Task: estimate the PBE result for trigonal InGaSb2 (space group P3m1) (remark: doubtful).
Answer: c44 18.46 GPa, ν_VRH 0.260, Vickers hardness predicted by an empirical model 3.402 GPa, longitudinal sound speed in the polycrystalline material 3.606 km/s, polycrystalline shear wave velocity 2.053 km/s and θ_D from the mean sound velocity 211.3 K

Q: What does LDA give for monoclinic Pb2Ge2Se3Te3 (space group Cm)?
A: The formation energy per atom is -0.14 eV atom⁻¹.

Task: estimate the PBEsol result for tetragonal Co5Ge2Si3 (space group P4/mmm) (pressurized to 6 GPa).
Answer: D(E) averaged from about 0.2 eV below to about 0.2 eV above E_F 0.632 states/eV per atom, degree of spin polarisation around E_F -26.24 % and largest local spin magnetic moment μ_spin 0.520 Bohr magnetons

Q: What does HSE06 give for CsRbPb2I6 (space group P4/mmm)?
A: The calculated bandgap is 1.87 eV.

Task: estimate the PET-OMat-S (machine-learned potential) result for orthorhombic FePtPdNi (space group Pmmm) ((010) plane strained biaxially by -0.75%).
Answer: energy relative to the unstrained structure 1.104 meV/atom and mean in-plane stress (negative in compression) -1.730 GPa

Q: What does PBE give for trigonal ScYN2 (space group P3m1)?
A: The m_e* is 0.69 m₀.

Q: What does PBE+U give for Na2Li4V2O7 (space group C2)?
A: The volume is 10.0 Å^3/atom.

Q: What does r2SCAN give for a 2D sheet of B3P2N?
A: The valence band maximum below the vacuum level is 4.52 eV.

Task: estimate the LDA result for tetragonal Hg2ClI (space group I4mm).
Answer: m_e* 0.27 m₀

Q: What does SevenNet-l3i5 (machine-learned potential) give for orthorhombic HfZrSi2O8 (space group C222)?
A: The volume is 11.7 Å^3/atom.

Q: What does PBEsol give for orthorhombic SnSi2O6 (space group C222) (lattice fixed to that of Si2GeO6)?
A: The m_e* is 0.63 m₀.

Task: estimate the r2SCAN+D3(BJ) result for triclinic H2SeO3 (space group P1) (pressurized to 6 GPa).
Answer: volume 8.9 Å^3/atom

Task: estimate the MEAM (force field) result for TiAl (space group P-6m2) (at 4 GPa).
Answer: volume 16.3 Å^3/atom

Q: What does LDA give for hexagonal TaGe (space group P6_3/mmc) (remark: doubtful)?
A: The volume is 21.0 Å^3/atom.

Q: What does MACE-MPA-0 (machine-learned potential) give for monoclinic SnGeSi10 (space group Cm) ((100) plane strained biaxially by -3%)?
A: The volume is 21.0 Å^3/atom.

Task: estimate the revTPSS result for rhombohedral Ir3NiSi4 (space group R3).
Answer: D(E) averaged from about 0.2 eV below to about 0.2 eV above E_F 0.284 states/eV per atom